Calculated properties

orthorhombic La6Ag5Sn [Immm, no. 71]
functional: DFT-r2SCAN
Sn-site Vzz: 1.80 ×10²¹ V/m²
Sn quadrupolar asymmetry parameter ηQ: 0.91

orthorhombic Y4AlSn3 [Pmm2, no. 25]
functional: DFT-r2SCAN
plasma frequency: 3.17 eV
Fermi velocity vF (rms): 4.28 ×10⁵ m/s
resistivity–mean free path product (ρλ): 21.7 ×10⁻¹⁶ Ω m²
minimum plasma frequency: 1.86 eV
ωp,max: 4.64 eV
ρλ product along the best axis: 10.0 ×10⁻¹⁶ Ω m²